{"compound": "Sr3CaS4", "space_group": "P4/mmm", "method": "r2SCAN", "formation energy [eV per atom]": -2.45}